First-principles data

Within DFT-r2SCAN, NiPdAu4Sn8 (space group #12) is found to have a mean distance from Pd to its 8 nearest neighbours of 2.792 Å and a mean distance from Ni to its 8 nearest neighbours of 2.693 Å.